{"formula": "Hg5SSeTe3", "sg": "R3m", "case": "+2% uniaxial strain parallel to [0001]", "xc": "SevenNet-l3i5 (machine-learned potential)", "volume per atom [A^3/atom]": 34.1}
{"formula": "HgPbF6", "sg": "R-3", "xc": "PBEsol", "volume per atom [A^3/atom]": 16.7}